With RPBE ΔSCF on r²SCAN+rVV10 geometries, we obtain for a surface Rh atom (bonded to 9 Rh, and to N of the adsorbate; 0.1 Å above the adsorbate-free surface's top heavy atom; one of 2 alike) beside the adsorbed product of the step SiMe3(NMe2) → SiMe3* + NMe2* on bare Rh(111) slab (adsorbed at an areal density of 1.01/nm²) (remark: its lab check passed, but had no case like this; the product may have lower forms) a core-level Rh 3d5/2 binding energy (from the Fermi level, calibrated to one measured line) of 307.12 eV and a core-level Rh 3d5/2 binding-energy shift (relative to the substrate's own line) of -0.10 eV.